First-principles data

reaction Ru(CH3NC(CH3)NCH2)(Me-amd)(CO)2* → Ru(Me-amd)(CO)2* + CH3NC(CH3)NCH2* on Ru(10-15), Me-amd: N,N'-dimethylacetamidinate
functional: rev-vdW-DF2
remark: further bonds break past the saddle
Ru-N bond length in the transition state (breaking bond): 2.28 Å
imaginary frequency of the transition state (magnitude, rigid slab): 55 cm^-1
q_Bader(ads) at the TS: -1.38 e
ΔE_ZPE‡ for the forward reaction: 0.00 eV